Computed values

r2SCAN run on Ba2Cu3AgO4 [C2/m], +2% [010] uniaxial strain, lateral dimensions fixed finished: ε(0) = 16.1
PBEsol run on Ra4Sr2Se3S3 [C2] finished: ε(0) = 15.3
PBEsol run on Zn3TeS2 [I212121], biaxially strained by +3% in the (001) plane (remark: doubtful) finished: ε(0) = 18.8
PBEsol run on NaAlHf2O6 [R3] finished: ε(0) = 17.3
PBEsol run on MgCd2STe2 [P3m1] (remark: doubtful) finished: ε(0) = 10.6
r2SCAN run on Ba3SrSn2S8 [C2] finished: ε(0) = 10.4
r2SCAN run on BeTe [P42/mnm], +1% uniaxial strain along [110] finished: ε(0) = 7.9
PBEsol run on TeS [P1], (001) plane strained biaxially by -3%, remaining dimensions unchanged (remark: doubtful) finished: ε(0) = 47.7